DFT results

| formula | space group | system | theory | remark | result |
|---|---|---|---|---|---|
| SrY2O4 | Pnma | - | r2SCAN | without LO-TO splitting | highest-frequency Γ mode without LO–TO splitting 617 cm-1 |
| GdZrB4 | P6/mmm | (10-12) surface plane | r2SCAN | - | γ_surf 2.28 J/m² |